Computed values

According to ωB97X-D3(BJ), gas-phase silyl group transfer between GaF$_{3}$ and SiHCl$_{3}$ producing Ga(SiCl$_{3}$)F$_{2}$ and HF has a d(Ga–Si) of the new bond in the first product of 2.37 Å, a Mayer bond order of the new Ga-Si bond in the first product of 0.89, a Hirshfeld charge q(Ga) in the first product of 0.57 e, a newly formed H–F bond distance in product 2 of 0.93 Å and a MBO of the newly formed H–F bond in product 2 of 0.97.
According to PBEsol on rescaled r²SCAN geometries, a substrate-free layer, 2.23 nm thick, parallel to the (0001) plane of rhenium (P6$_{3}$/mmc) (10-atomic-layer-thick film) (remark: this method missed its lab check on elements' work functions) has a WF of 5.03 eV.
At the hybrid DFT (HSE06) level, a Ti–Be defect pair (Ti$_{\mathrm{Si}}$–Be$_{\mathrm{Si}}$) in 4H-carborundum (first defect on the hexagonal (h) and second on the cubic (k) Si site, net magnetic moment 1 μB when the charge is -1 and 0 μB when it is -2) (remark: such energies were too low in their lab check) shows an E$_{em}$^vert (e⁻ capture, initial q = -1) of 1.38 eV, a vertical excitation energy from the defect level to the CBM, initial charge state -2 of 2.49 eV, a vertical emission energy for radiative hole capture at charge state -2 of 0.65 eV and a vertical photoionization energy for hole emission from charge state -1 of 1.76 eV.
At the transition-state theory on HSE06-D3(BJ)//r²SCAN+rVV10 level, the ligand transfer F* + SiBr(CH3)3 → Br* + SiF(CH3)3, which hands Br to a top Li atom (originally bonded to 5 F) on LiF(100) facet (cell area 1.18 nm²) (remark: r2SCAN+rVV10 missed its lab check on barriers; the products lie above the transition state) shows a log10 of the rate constant (s⁻¹) from the adsorbed state at 150 °C of -3.0, a log10 of the rate constant (s⁻¹) from the adsorbed state at 250 °C of 0.0 and a log10 of the rate constant (s⁻¹) from the adsorbed state at 350 °C of 2.0.
At the r²SCAN ΔSCF level, the nearest metal to an H on metal at interstitial H (charge -1) in a-InGaZnO (In:Ga:Zn = 2:3:1) (remark: not checked against measurements; a learned potential made the glass; without the cell's charged background, about 0.2 eV higher per unit of positive charge; some sites include a lasting rearrangement of the glass; most sites probably have a lower form) shows a ΔE$_{B}$(Zn 2p) relative to the Zn average in the defect-free film (mean of 6 sites where the atom is Zn) of 0.01 eV, a Zn 2p XPS binding-energy shift from the element's average in the defect-free film (lowest of 6 sites occupied by Zn) of -0.31 eV, a shift in Zn 2p core-electron binding energy (ΔCEBE) from the Zn average of the film without defects, maximum of 6 zinc sites of 0.70 eV, a Zn 2p core-level binding energy shift relative to the Zn average in the defect-free film, averaged over the 3 sites bonded to 3 O and 1 H of 0.27 eV and a Zn 2p core-level binding energy shift relative to the Zn average in the defect-free film, averaged over the 3 sites bonded to 4 O and 1 H of -0.25 eV.
At the ωB97M-V/SMD//B3LYP-D4 with no outer waters level, aqueous [Ce(C2O4)2(OH)(H2O)2]²⁻ (distorted capped trigonal prismatic, doublet, ligand bound by 4 carboxyl O; ligand, in any protonation state: oxalate) shows an E(HOMO) of -8.107 eV, an energy of the lowest unoccupied molecular orbital (which may be diffuse) of 0.628 eV, a gas-to-solution transfer energy (continuum solvent model) of -865.7 kJ/mol and a dipole moment about the center of mass of 22.89 D.
According to r²SCAN with semicore states, an O atom (bonded to 2 Ga and 1 Zn at 1.85 to 1.90 Å) (the higher in coupling of 2 such) in Ga-Zn-O in the amorphous phase (Ga:Zn at. ratio 2:1) (no defects, quench #3) (remark: such values missed their lab check; a learned potential made the glass) has a NQCC C_Q for ¹⁷O of 5.76 MHz.
According to hybrid DFT (HSE06), a Nb atom occupying an Al lattice site in InAl$_{3}$As$_{4}$ (P$\bar{4}$3m) (alloy with an ordered atomic arrangement) has a lowest charge state that is stable of -1 e.
According to harmonic transition-state theory on rev-vdW-DF2, the reaction IrCp(CO)2* + O* → Ir(cyclo[CCHCHCHCH])(CO)2* + OH* on Ir(211) precovered with 7.7 O per nm² (A = 1.82 nm²) (remark: this method missed its lab check on clean surfaces' barriers; an adsorbed state may be short-lived; may be too fast, as any rise to the separated fragments isn't counted) has a log10 of the forward rate constant in s⁻¹ at 200 °C, per site at unit coverages of 1.9, a log10 of the forward rate constant in s⁻¹ at 300 °C, per site at unit coverages of 3.8 and a log10 of the forward rate constant in s⁻¹ at 400 °C, per site at unit coverages of 5.3.
According to HSE06 on r²SCAN geometries, a Zn atom (bonded to 4 O; 3.55 Å from the defect) at an O vacancy (charge +2; the missing O was bonded to 1 Ga and 2 Zn; nearest metals Ga at 1.8 Å, Zn at 2.1 Å, Zn at 2.5 Å, Zn at 3.2 Å and Zn at 3.6 Å) in Ga-Zn-O in the amorphous phase (Ga:Zn at. ratio 1:5) (remark: such values missed their lab check; a learned potential made the glass) has a ⁶⁷Zn NQCC (C_Q) of 19.4 MHz.
According to LAK with a full core hole on r²SCAN geometries, an O atom (neighbours Ga at 1.84 Å (which has 4 O), Ga at 1.95 Å (4 O), Ga at 2.09 Å (4 O); 1.99 Å from the defect) at an O vacancy (charge +2; the missing O was bonded to 3 Ga; nearest metals Ga at 1.7 Å, Ga at 2.4 Å, Ga at 2.7 Å, Ga at 2.9 Å and Ga at 3.2 Å) in Ga-Zn-O in the amorphous phase (Ga:Zn at. ratio 5:1) (1 eV broadening, energies calibrated against the measured ZnO peak) (remark: not checked against measurements; a learned potential made the glass) has an O K-edge XANES peak height (absolute cross section, peak 1 of 4) of 1.20 Mb, an O K-edge absorption cross section at the 2nd of 4 peaks of 1.14 Mb, an O K-edge NEXAFS cross section at the 3rd of 4 maxima of 0.65 Mb and an O K-edge XAS intensity at the top of peak 4 of 4 (as a cross section) of 0.64 Mb.
At the transition-state theory on r²SCAN+rVV10 level, the reaction Si-O + CH3OH → Si-OCH3 + H-O of one molecule with one Si-O bond in porous carbon-doped oxide (SiCOH) with a methyl-to-silicon ratio of 2:3 (Si$_{27}$C$_{18}$O$_{45}$H$_{54}$ supercell) (one site chosen for a low-lying TS, d(Si–O) = 1.61 Å, ∠Si–O–Si = 148°, 4 O on the attacked Si, 2 Si on the leaving O) (remark: not checked against measurements; the glass is a bond-switching model; no tunnelling or back reaction) shows a base-10 logarithm of the ZPE-inclusive rate prefactor in s⁻¹ at 25 °C of 13.2, a log10(k/s⁻¹) at 400 °C, with the molecule already next to the bond of 4.0, a log₁₀ k$_{eff}$ (effective rate per bond in s⁻¹, equilibrium with 1 bar gas, 400 °C) of -1.3, a base-10 logarithm of the ZPE-inclusive rate prefactor in s⁻¹ at 400 °C of 12.2, a log10(k/s⁻¹) at 900 °C, with the molecule already next to the bond of 7.2 and a log₁₀ k$_{eff}$ (effective rate per bond in s⁻¹, equilibrium with 1 bar gas, 900 °C) of 1.2.
According to optB88-vdW//rev-vdW-DF2, the reaction NiN* → Ni* + N* on Al-terminated Ni2Al3(10-11) (remark: the same calculation in rev-vdW-DF2 missed its lab check; the saddle has no imaginary mode on a rigid slab; the saddle is mainly another motion than the bond's breaking) has a forward activation barrier from the adsorbed reactant of 0.00 eV.
According to HISS, interstitial H near the interface of amorphous Y2O3 on amorphous SiO2 (3.8 Å into the amorphous Y2O3 from interface 1, bonded to 1 O at charge +2, bonded to 3 Y at charge -1, Fermi level at the VBM of amorphous Y2O3, against H2 molecules) (remark: one site in one model; includes a wider rearrangement of the stack; a charge may be bound only by the small cell; its depth differs with its charge; not checked against measurements) has a formation energy of the defect with charge q = +2 of -4.93 eV.
According to LC-ωPBE-D3(BJ)/SMD//B3LYP-D4, the reaction of the F⁻ anion with WO$_{2}$(OH)–OWO$_{2}$OH (model compound for WO$_{3}$) that cleaves the W–O linkage in water (2 extra explicit H2O, [etchant] = 1 M, incoming ligand coordinates to the metal first) (remark: this method missed its lab check; includes the metal's uptake of water; the metal may hold too few waters; forms with a further bridge, which can be much lower, were left out) has a Gibbs energy change ΔG for forming the prereaction complex from the separated reactants at 25 °C of -55.8 kJ/mol, a Gibbs free energy change at 25 °C from the separated reactants to transition state 1 (W-F bond-forming step) of -43.9 kJ/mol, a relative Gibbs energy ΔG of the intermediate (bond uncleaved, incoming non-water group bound to the metal, 25 °C, separated reactants as zero) of -81.2 kJ/mol, a Gibbs free energy of TS2 (W–O bond cleavage with H transfer) relative to the separated reactants at 25 °C of -45.8 kJ/mol and a Gibbs energy ΔG of the post-reactive complex relative to the reactants at infinite separation (25 °C) of -62.6 kJ/mol.
At the DD-PBE0 on HSE06 geometries level, a substitutional Au impurity in carbon (Fd$\bar{3}$m) (charge +1, spin 1, about C3v symmetry, nucleus: C with 4 C at 1.52 to 1.55 Å, 3.89 Å from the atom with the most spin, mean of 3 alike) shows an A$_{iso}$(¹³C) of 9.71 MHz, an axial component b of the carbon-13 hyperfine tensor (A∥ = a + 2b) of 1.48 MHz and an integrated spin magnetization in the atom's Voronoi volume of 0.022 electrons.
According to optB88-vdW//rev-vdW-DF2, the reaction Ru(C6H6)(chd)* + O* → Ru(chd)* + cyclo[CH(O)CHCHCHCHCH]* on Ru(10-11) (chd: 1,3-cyclohexadiene) (remark: this method puts whole depositions too far uphill; an adsorbate's ring lies on the surface, and has nearly left its metal) has a reaction energy at infinite separation of the adsorbed species of -2.09 eV.
At the binary-encounter-Bethe (BEB) theory on Hartree-Fock orbitals with an ωB97M-V threshold level, gaseous MgBr2 (name: magnesium dibromide) (remark: this method missed its lab check) shows a total electron ionization (EI) cross-section maximum of 10.9 Å².
According to DFT (r2SCAN), an O atom (of a hydroxyl; neighbours Ga at 1.95 Å (which has 4 O), Zn at 2.23 Å (5 O), In at 2.42 Å (5 O); H at 0.984 Å; 0.98 Å from the defect) at an O vacancy holding two H (charge +2; as one H on metal and a hydroxyl; the missing O was bonded to 1 In, 1 Ga and 1 Zn; nearest metals Ga at 2.0 Å, In at 2.2 Å, Zn at 2.2 Å, Ga at 3.2 Å and Ga at 3.8 Å) in amorphous In-Ga-Zn oxide (In:Ga:Zn = 1:4:1) (remark: such values missed their lab check; a learned potential made the glass) has a NQCC C_Q for ¹⁷O of -4.88 MHz and a η$_{Q}$ of 0.79.
According to RPBE//r²SCAN+rVV10, the etch step *TiF3 + HF(g) → *TiF3-F + H (on 1 O), where F is shared with Ti, Sr and Sr (HF splitting its H-F bond; once the site has reacted with 3 HF) on SrTiO$_{3}$(001) (tetragonal phase, TiO$_{2}$ termination, no adsorbates) (cell area 1.21 nm²) (remark: not checked against measurements; other bonds change too; the product isn't quite the equation's) has an E(product) − E(separated reactants) of -1.01 eV.
At the r²SCAN+rVV10 level, the reaction Si-O + H2O → Si-OH + H-O of one molecule with one Si-O bond in a-TiSi$_{2}$O$_{6}$ (attack on Si bonded to 4 O, cleaving one typical 1.61 Å bond to O that bridges 2 Si at 155°) (remark: barely checked against measurements; a learned potential made the glass; other bonds change too; probably about 0.2 eV too low, to judge by coupled cluster on molecules; the search is unsure in glasses with a metal) shows an E$_{TS}$ (vs. free gas + empty glass) of 1.15 eV.
According to DD-r²SCAN, Y on Al's site next to interstitial O in α-Al2O3 (R-3c) (in its lowest form at each charge) (remark: not checked against measurements) has a transition level ε(+/0) measured from the VBM of 2.15 eV, a pressure derivative of the (+1/0) level position above the valence-band maximum of 7 meV/GPa and a pressure coefficient of E$_{C}$ − ε(+1/0) of 44 meV/GPa.
According to hybrid DFT (HSE06), interstitial H near the Ge(001)/Al$_{2}$O$_{3}$ interface (4.6 Å into the amorphous Al2O3 from interface 1, the upper (001) face of Ge against Al2O3, bonded to 1 O at charge +1, bonded to 2 Al at charge -1) (remark: one site in one model; shallow levels aren't counted; includes a wider rearrangement of the stack) has a defect charge stable across the Ge bandgap of 1 e.
According to DFT (PBEsol), NiAl3 (Pnma) (cementite-type structure, axes c < a < b, in shear on (110) along [001], other stresses relaxed) (remark: the same calculation in r2SCAN missed its lab check) has an ideal shear strength (first maximum of the true stress) of 8.28 GPa.
According to harmonic transition-state theory on optB88-vdW//rev-vdW-DF2, the reaction CuI* + H* → Cu* + HI* on Al/Cu-terminated η2-CuAl(001) (axes b < c < a) (remark: the same calculation in rev-vdW-DF2 missed its lab check on barriers; no saddle, and the path may rise further) has a log10 of the forward rate constant in s⁻¹ at 200 °C, per site at unit coverages of -9.3, a log10 of the forward rate constant in s⁻¹ at 300 °C, per site at unit coverages of -5.4, a log10 of the forward rate constant in s⁻¹ at 400 °C, per site at unit coverages of -2.6 and a log10 of the site-normalized backward rate constant in s⁻¹ at unit coverages, 300 °C of 12.2.
According to RPBE//rev-vdW-DF2, the reaction CH3* → CH2* + H* on Al-terminated D023-ZrAl3(110) (remark: not checked against measurements) has a reaction energy at infinite separation of the adsorbed species of -0.04 eV.
At the r²SCAN + harmonic transition-state theory level, a regular Ga–O bond near the a-SiO$_{2}$/β-Ga$_{2}$O$_{3}$($\bar{2}$01) interface (0.0 Å into the β-Ga2O3 from interface 1, total charge 0, reaction: Ga-O + NH3 → Ga-NH2 + H-O) (remark: one path at one site in one model; only H's modes are counted, with one too many at the saddle; no tunnelling; not checked against measurements) shows a forward H/D kinetic isotope effect at 125 °C of 1.1, a forward H/D kinetic isotope effect at 400 °C of 1.0, a reverse-rate isotope ratio, H over D, at T = 125 °C of 1.0 and a reverse-rate isotope ratio, H over D, at T = 400 °C of 1.0.
According to RPBE ΔSCF on r²SCAN+rVV10 geometries, an I atom (bonded to Hf, and to 2 Co of the surface; one of 3 alike) of intact adsorbed HfI4 on bare Co(0001) (coverage 1.19 per nm²) (remark: its lab check passed, but had no case like this) has an E$_{B}$(I 3d5/2) (E$_{F}$ = 0, calibrated to one experimental line) of 619.98 eV.
According to r²SCAN+rVV10, the etch step *NiI + *I → NiI2(g) (the Ni is an adatom, and takes I from the terrace) on Ni(111) with 1.2 I per nm² on its terrace (0.83 nm² cell) has a ΔE$_{ZPE}$ for the activation barrier of -0.01 eV.
At the r²SCAN+rVV10 level, one NH3 molecule in a-GeO$_{2}$ (static, min.-energy site, 1 cell, d(center–nearest atom) = 2.49 Å in pristine glass, min. contact d(H···O) = 1.98 Å) (remark: a learned potential made the glass) shows a net Bader charge on the molecule of 0.18 e, a greatest distance between bonded atoms of the molecule of 1.026 Å, a largest single-atom displacement of the glass network of 0.42 Å and an E$_{strain}$ (glass) of 0.96 eV.
According to DFT (r2SCAN), interstitial B in gold (Fm$\bar{3}$m) (minimum-energy position, 6 Au around B, α-B (rhombohedral) as the B source) (remark: this method missed its lab check on heats of solution) has a solution energy E$_{sol}$ excluding zero-point energy of 1.91 eV.
At the rev-vdW-DF2 level, the reaction Rh(Me-amd)(CO)2* → Rh(Me-amd)(CO)* + CO* on Rh(111) precovered with 5.7 NH per nm² (1.57 nm² cell, Me-amd: N,N'-dimethylacetamidinate) shows a d(Rh–C) at the transition state for the bond being cleaved of 2.28 Å, a magnitude of the imaginary frequency at the transition state in the rigid-slab approximation of 17 cm-1, a net charge on the adsorbate at the saddle point (Bader partitioning) of -0.48 e and a zero-point energy contribution to the forward activation barrier of -0.04 eV.